First-principles data

Formula	Symmetry	Case	measured	Functional	Result
PbGe4C	P3m1, no. 156	-	-	LDA	calculated energy band gap 0.00 eV
Pt5Ru	Cmmm, no. 65	constrained to the RuIr5 lattice	-	LDA	density of states within about 0.2 eV of the Fermi energy 1.432 states/eV per atom
Zr3ON	R-3	-	-	LDA	density of states within about 0.2 eV of the Fermi energy 0.497 states/eV per atom
InGaZnO4	R3m	-1.5% uniaxial strain along [1-100]	unstrained InGaZnO4 (phase not stated): electronic permittivity = 3.6	r2SCAN	frequency of the lowest Γ-point optical mode (negative values denote imaginary frequencies) 88.60 cm^-1; mean electronic dielectric constant ε∞ 4.072; directionally averaged long-wavelength refractive index 2.018